rev-vdW-DF2 run on AlN(10-10) with 1 ML NH2 atop surface Al and 1 ML H atop surface N (one per site), band of the Al-N stretch of NH2 bonded to Al (mixed with the motion of the slab's own bonds; 2 modes per cell) at the reacting site before the step N-H* + Hf(NEtMe)4 → N-Hf(NEtMe)3* + HNEtMe, computational cell 0.9 nm² in area finished: mean length of the stretching bonds = 1.844 Å